First-principles data

DSH gives ordered NiZr0.5Ti0.5O3 (R3) a computed VBM–CBM gap of 5.53 eV.
PBEsol gives ordered CaGa0.5Al0.5 (Cmcm) a D(E) averaged from about 0.2 eV below to about 0.2 eV above EF of 0.664 states/eV per atom, a polycrystalline shear modulus in the Voigt-Reuss-Hill approximation of 30.36 GPa, a Young's modulus (Voigt–Reuss–Hill average) of 74.19 GPa, a Hill-averaged Poisson ratio of 0.222, a longitudinal wave velocity of the polycrystalline aggregate of 5.268 km s⁻¹ and a polycrystalline shear wave velocity of 3.149 km s⁻¹.
HSE06 gives Ti3MoN4 (P-6m2) (with the lattice vectors of W3MoN4) a D(E) averaged from about 0.2 eV below to about 0.2 eV above EF of 0.351 states/eV per atom.
MACE-MPA-0 (machine-learned potential) gives Pd3TeSe5 (R3) an atomic volume of 21.5 Å³ per atom.
HSE06 gives AgF2 (P21/c) (-0.5% biaxial strain in the (001) plane) (remark: without LO-TO splitting) a maximum zone-center phonon frequency (no LO-TO splitting) of 474 cm⁻¹.
r2SCAN gives Mg2CuInSe4 (I-42m) a hole effective mass mh* harmonically averaged over directions of 0.519 m_e.
Stillinger-Weber (force field) predicts that ordered CdSe0.2Te0.8 (R3m) has an atomic volume of 32.7 Å³ per atom.
PBEsol predicts that Al4HfTiO10 (Amm2) (remark: doubtful: the cell and its end members may not have kept one structure) has a ΔE_mix vs. Cmcm Al2TiO5 and Cmcm Al2HfO5 of 2.564 meV per atom.
HSE06 predicts that LiInTe2 (P-3m1) (+1.5% uniaxial strain parallel to [11-20]) has a computed VBM–CBM gap of 0.72 eV. When unstrained LiInTe2 (tetragonal, I-42d) is measured, the band gap is 1.5 eV (direct).
HSE06 predicts that HgMg3S2Te2 (P3m1) has an atomic volume of 28.4 Å³ per atom.
LDA predicts that HPbSeCl (C2/m) (+3% biaxial strain in the (001) plane, other dimensions held) has a computed Eg^dir of 1.645 eV.
evGW0@r2SCAN gives K4H2ClBr (P2/m) a computed VBM–CBM gap of 6.74 eV.